[r2SCAN + a Boltzmann size-effect model] MgAg2In [No. 225], (001) top surface, current along [110], single crystal with fully diffuse surfaces (remark: not checked against measurements; its bulk resistivity comes from a calculation that missed its lab check; the lattice has imaginary phonons at 295 K in one or more functionals): ρ(295 K) of a square wire, w = h = 5 nm = 32.7 μΩ-cm, ρ(295 K) of a square wire, w = h = 10 nm = 19.3 μΩ-cm, ρ(295 K) of a square wire, w = h = 20 nm = 12.4 μΩ-cm
[r2SCAN+rVV10] clean Rh(100) surface after uptake of 20.9 O atoms/nm², 1.15 nm² cell (remark: a rebuilt layer, which a real surface needn't reach; from a provisional projection; its electronic state is in doubt; r2SCAN+rVV10's magnetism here may be an artefact; this coverage is unstable against its neighbours, or a lower structure was missed): mean ICOHP for O-Rh pairs where the added O binds to 3 Rh = -3.67 eV, avg. O-Rh bond order from ICOBI, added O on 3 Rh = 0.53
[PBE0-D3(BJ)//ωB97X-D3(BJ)] gaseous NiI, name: nickel monoiodide (remark: not checked against measurements; the double hybrid and the other functionals disagree; includes a large, rough spin-orbit shift; a ground state's spin is unsure): adiabatic ionization energy = 8.43 eV
[DFT-HSE06] an O vacancy with 2 N in place of 2 O beside it near the interface of amorphous Al2O3 on amorphous In3GaZn2O8, 0.4 Å into the amorphous In3GaZn2O8 from interface 1 (remark: one site in one model; the glass itself may hold the carrier; includes a wider rearrangement of the stack; an unsure charge correction; this method missed its lab check): E(+4/+1) − E_V, with E_V of amorphous In3GaZn2O8 = 1.76 eV
[r2SCAN+rVV10] Ga-substituted wurtzite Al0.67Sc0.33N (16.7% cation-site substitution), (0001) film at 0% biaxial strain, one quasi-random Al24Sc16Ga8N48 cell: mean atomic charge of Al from Bader analysis = 2.49 e, mean atomic charge of Sc from Bader analysis = 1.88 e, mean atomic charge of Ga from Bader analysis = 1.64 e, mean atomic charge of N from Bader analysis = -2.15 e
[rev-vdW-DF2] SiIN(CH3)2(a) → SiN(CH3)2(a) + I(a) step on the C49-TiSi2(021) slab terminated by Si (bulk cell with a < c < b) (remark: not checked against measurements): reaction energy at infinite separation of the adsorbed species = -0.61 eV
[r2SCAN ΔSCF] amorphous InGaZnO4 of low density (5.24 g/cm³), Zn atom (neighbours O at 1.87, 1.90 and 1.94 Å; nearest metal Ga at 3.12 Å; 3.5 Å from the defect) at interstitial H (charge +1; as a hydroxyl; nearest metals Zn at 2.5 Å, In at 2.7 Å, Ga at 3.2 Å, Ga at 3.4 Å and Zn at 3.5 Å) (remark: not checked against measurements; a learned potential made the glass; without the cell's charged background, about 0.2 eV higher per unit of positive charge): E_B(Zn 2p) − ⟨E_B(Zn 2p, defect-free film)⟩ = 1.02 eV
[dielectric-dependent range-separated hybrid r2SCAN] freestanding monolayer 2H-MoTe2 with CO at the Te site (remark: the defect holds the carrier little better than the perfect sheet does; such values missed their lab check): E(-/2-) - E_VBM = 1.88 eV, E_CBM - E(-/2-) = 0.02 eV, (-1/-2) transition level referenced to vacuum = -3.52 eV
[r2SCAN (VASP)] silicon (Si) [No. 227], Se on Si's site at the intrinsic stacking fault on (111), charge 0: QTAIM charge of Se in the site adjacent to the fault plane = -0.8 e, d_min(Se–Si) at the site closest to the fault plane = 2.541 Å, off-center displacement of Se at the site closest to the fault plane = 0.00 Å, Bader charge on Se in the bulk-like region far from the fault = -0.8 e, minimum Se–Si distance far from the fault plane = 2.548 Å, distance of the Se atom from its ideal site in the bulk-like region far from the fault = 0.00 Å
[r2SCAN + SOC] KAu4In6 [P-6m2], r2SCAN structure: average Fermi velocity = 8.95 ×10⁵ m/s
[TASK on r2SCAN geometries] β-Ga2O3 (C2/m) with Sn on 8.33% of the Ga sites (3.2×10²¹ cm⁻³), periodic array of neutral dopants, site beside 6 O, at the undoped r2SCAN lattice, site symmetry m, no spin-orbit coupling (remark: not checked against measurements): electron–dopant coupling strength (RMS matrix element × cell volume, Δk = 0.87 Å⁻¹, 1.74 eV from the CB edge) = 78 eV Å³
[PBE0-D3(BJ)//ωB97X-D3(BJ)] dissociative electron attachment to gas-phase SF3 yielding SF2⁻ + F (remark: not checked against measurements): minimum energy thermochemically required for the reaction at 0 K = 1.02 eV
[ωB97M-V//r2SCAN+rVV10] amorphous Ta2O5 with 4.7 OH per nm², reaction Mo(CO)6 → Mo(CO)5* + CO, 1.27 nm² cell (remark: r2SCAN+rVV10 missed its lab check on barriers; one patch of a glass that a learned potential made; the slab has a lower form): activation energy from the adsorbed state = 1.25 eV, TS energy relative to separated reactants = 0.40 eV
[r2SCAN+rVV10] SiF4/AlN(10-10) adsorption system with a bare substrate, coverage 1.08 per nm², intact (remark: at best metastable, as a reacted form is lower in r2SCAN+rVV10): shortest adsorbate–surface F–Al distance = 2.16 Å, maximum change in Si–F bond length upon adsorption = 0.029 Å
[DFT-HSE06] F-for-O substitution in amorphous In-Ga oxide with 2 In to every 1 Ga, at an O site originally bonded to In at 2.12 Å, In at 2.15 Å, In at 2.24 Å, In at 2.26 Å (remark: a learned potential made the glass; not checked against measurements; one site in one model): E_CBM - E(+/-) = -1.04 eV
[r2SCAN-D4/SMD//B3LYP-D4] aqueous cleavage of the Si-Cl bond of Si(OSiH3)(OH)2-Cl (a cluster model of SiO2 with leftover Cl) by F⁻, 3 further explicit waters, etchant at 1 mol/L, associative path (remark: this method missed its lab check; the change with temperature is unreliable): lg(k/s⁻¹) per bond from Eyring theory at 80 °C and c(etchant) = 1 mol/L = 8.3
[PBE0-D3(BJ)//ωB97X-D3(BJ)] gas-phase dissociative ionization e⁻ + HNsBu2 → NsBu2 + H⁺ + 2 e⁻, parent molecule: di-sec-butylamine: minimum energy thermochemically required for the reaction at 0 K = 17.39 eV
[PBE0-D3(BJ)/SMD//B3LYP-D4] Si–O bond cleavage in SiF3-OSi(OH)2F (a cluster model of SiO2) by H3PO4 in aqueous solution, 3 further explicit waters, etchant at 1 mol/L, associative path (remark: this method missed its lab check): Gibbs energy change ΔG for forming the prereaction complex from the separated reactants at 25 °C = 8.4 kJ mol⁻¹, Gibbs free energy of the first transition state (Si-O bond formation) relative to the separated reactants at 25 °C = 19.4 kJ mol⁻¹, G_rel of the 1st intermediate (adduct, T = 25 °C, referenced to separated reactants) = -4.8 kJ mol⁻¹, ΔG_TS2 relative to the free reactants (Si-O bond forming, T = 25 °C) = 31.2 kJ mol⁻¹, Gibbs free energy of the second intermediate (adduct) relative to the separated reactants at 25 °C = 17.5 kJ mol⁻¹, Int3 adduct free energy vs. free reactants (25 °C) = 37.4 kJ mol⁻¹
[DFT-r2SCAN] Al in place of Si in the a-SiO2 stack between Ru(0001) electrodes, with an added 1.1 O/nm², 2.6 Å from the electrode's outer plane at interface 1, at a site bonded to 4 O, 10.5×10¹³ per cm² (remark: one site in one model; not checked against measurements): formation energy at the electrode's Fermi level (against fcc Al and Si) = -0.49 eV
[binary-encounter-Bethe (BEB) theory on Hartree-Fock orbitals with an ωB97M-V threshold] gaseous GaMe2(OSiMe3), name: dimethyl(trimethylsiloxo)gallium (remark: not checked against measurements): Maxwellian electron-impact ionization rate coefficient at T_e = 2 eV = 3.5e-16 m³/s, Maxwellian electron-impact ionization rate coefficient at T_e = 3 eV = 3.3e-15 m³/s, Maxwellian electron-impact ionization rate coefficient at T_e = 5 eV = 2.4e-14 m³/s, Maxwellian electron-impact ionization rate coefficient at T_e = 10 eV = 1.4e-13 m³/s
[RPBE//rev-vdW-DF2] Cl-transfer step from adsorbed MoOCl3 to the Mo(321) surface, MoOCl3* → MoOCl2* + Cl* (remark: it probably has a faster way to split; no saddle, as the path falls straight to the products): energy barrier of the proposed pathway from the adsorbed reactant = 0.06 eV, E_max(proposed path) − E(gas-phase reactant) = -4.31 eV
[DD-RSH-CAM] LiNbO3-type lithium tantalate, Sn-on-Ta substitution (Sn_Ta) (remark: this method missed its lab check): lower end of the stable charge-state range = -1 e
[DFT (LDA)] antipolar orthorhombic (Pbca) ZrO2 with Si on 6.25% of the cation sites, stress-free, one quasi-random Zr30Si2O64 cell (remark: not checked against measurements): energy relative to the polar orthorhombic Pca2_1 phase = 13.7 meV per formula unit
[B2GP-PLYP-D3(BJ)//ωB97X-D3(BJ)] gas-phase dissociative ionization e⁻ + SiH2MeCl → SiHMeCl + H⁺ + 2 e⁻ (remark: not checked against measurements): minimum energy thermochemically required for the reaction at 0 K = 17.42 eV
[DFT-r2SCAN] N on O's site in amorphous In-Ga-Zn oxide (In:Ga:Zn = 3:2:1), charge 0, with N bonded to Ga at 1.90 Å, Ga at 1.93 Å, In at 2.22 Å (remark: a learned potential made the glass): Bader charge of that N = -1.16 e
[r2SCAN+rVV10] a single Si adatom on TiN(111), with a full layer of NH in the places of the next N (remark: an idealized termination): shortest interatomic distance to N at the top of the lowest hopping barrier = 1.79 Å, elevation above the unadsorbed surface's outermost atom at the activated state of the easiest hop = 0.33 Å, Bader charge at the transition state of the lowest-barrier hop = 1.50 e, magnitude of the adatom's Hirshfeld magnetic moment (spin only) at the easiest hop's transition state = 0.00 Bohr magnetons
[optB88-vdW//rev-vdW-DF2] the reaction Ru(cymene)(chd)* → Ru(chd)* + cymene* on Ru(0001) precovered with 10.1 H per nm², 1.59 nm² cell, chd: 1,3-cyclohexadiene, cymene: p-cymene (remark: the same calculation in rev-vdW-DF2 missed its lab check on clean surfaces' barriers; the search may have missed a lower arrangement of the layer; the path may rise further; any barrier to entering the layer is left out; only an estimate, as no saddle converged): TS energy vs. gas-phase reactant = -0.45 eV
[scalar-relativistic MP2] isolated neutral P–Se atom pair, lowest electronic state found, classical scattering by the repulsive part of the potential, by centre-of-mass energy (remark: not checked against measurements): elastic momentum-transfer cross section Q_m at 100 eV = 3.58 Å², elastic momentum-transfer cross section Q_m at 300 eV = 2.05 Å², elastic momentum-transfer cross section Q_m at 1000 eV = 1.03 Å²
[PBE0-D3(BJ)/SMD//B3LYP-D4 with no outer waters] aqueous conversion of [Fe(C2H7O7P2)(H2O)4]²⁺ (octahedral, sextet, ligand bound by 2 phosphoryl O, protonated at alcohol O and phosphoryl O ×3) to [Fe(C2H7O7P2)(H2O)5]²⁺ (octahedral, sextet, ligand bound by 1 phosphoryl O, protonated at alcohol O and phosphoryl O ×3), balanced by liquid water; ligand, in any protonation state: 1-hydroxyethane-1,1-diphosphonate (remark: not checked against measurements): standard Gibbs free energy change at 25 °C = 4.8 kJ mol⁻¹
[DFT-PBEsol] a single Cu adatom on W(110) with Ta in a quarter of its top layer (remark: not checked against measurements; the added element's arrangement is assumed): hopping diffusion barrier E_hop along the lowest-barrier direction = 0.495 eV
[rev-vdW-DF2] Al(CH3)F adsorbed on CoAl(110) exposing both Al and Co atoms (remark: this method missed its lab check): ΔE_form (ref. Al(s), CH4(g), HF(g), H2(g)) = -2.32 eV
[r2SCAN+rVV10] amorphous Si3N4 with NH2 and NH surface densities of 4.3 and 4.3 nm⁻², respectively, S atom (in CH3O3S; bonded to 3 O and C) of reacted MeSO3H (split into CH3O3S (on Si) and H (on N)), coverage 0.86 per nm² (remark: one small patch, and a learned potential made the glass; the surface is metastable, as it has a lower form; other products may be lower): distance from S to its nearest bonded O neighbour = 1.43 Å, longest S–O bond = 1.56 Å, bonded S–C distance = 1.77 Å, vertical distance above the highest heavy atom of the adsorbate-free surface = 1.2 Å